r²SCAN run on Co5Ni in No. 189 finished: ΔEf = 0.01 eV/atom
r²SCAN+rVV10 run on Li2Ba2AgAsTe2 in No. 194 finished: ΔEf = -1.31 eV/atom
r²SCAN run on Cs8Zr4Ti6Si6O35Te in No. 1 finished: ΔEf = -3.03 eV/atom
HSE06 run on LiScO2 (lithium scandium oxide) in No. 194 finished: ΔEf = -2.97 eV/atom